Computed values

substitutional Pt on the Ti site in amorphous Ru₅₀Ti₅₀, site-averaged by PBEsol on r²SCAN geometries (remark: not checked against measurements; a learned potential made the glass; only 1 site gave a value; sites were chosen for an easy hop of the host's atom) -> binding energy to a neighbouring Ti vacancy (positive if they attract) 0.09 eV, barrier to hop into a neighbouring Ti vacancy 1.19 eV
substitutional Zr on the Ti site in amorphous Ti₃₈B₂₅N₃₇, site-averaged by DFT-r2SCAN (remark: not checked against measurements; a learned potential made the glass; sites were chosen for an easy hop of the host's atom) -> binding energy to a neighbouring Ti vacancy (positive if they attract) 0.36 eV, barrier to hop into a neighbouring Ti vacancy 0.90 eV, activation energy of the vacancy hop relative to Ti's own (barrier difference less binding) -0.66 eV
substitutional Li on the Ti site in amorphous TiSi, site-averaged by DFT-r2SCAN (remark: not checked against measurements; a learned potential made the glass; sites were chosen for an easy hop of the host's atom) -> binding energy to a neighbouring Ti vacancy (positive if they attract) -0.06 eV, barrier to hop into a neighbouring Ti vacancy 0.27 eV
substitutional Au on the Ti site in amorphous Ti₄₂Si₈N₅₀, site-averaged by RPBE on r²SCAN geometries (remark: not checked against measurements; a learned potential made the glass; some hops don't start from their lowest state; only 1 site gave a value; sites were chosen for an easy hop of the host's atom) -> binding energy to a neighbouring Ti vacancy (positive if they attract) -0.46 eV
substitutional Cu on the Ti site in amorphous Ti₄₂C₁₇N₄₁, site-averaged by PBEsol on r²SCAN geometries (remark: not checked against measurements; a learned potential made the glass; some hops differ from the host atom's; only 2 sites gave a value; sites were chosen for an easy hop of the host's atom) -> binding energy to a neighbouring Ti vacancy (positive if they attract) 0.17 eV
substitutional Bi on the Ti site in amorphous Ru₅₀Ti₅₀, site-averaged by RPBE on r²SCAN geometries (remark: not checked against measurements; a learned potential made the glass; only 1 site gave a value; sites were chosen for an easy hop of the host's atom) -> binding energy to a neighbouring Ti vacancy (positive if they attract) 0.41 eV, barrier to hop into a neighbouring Ti vacancy 0.28 eV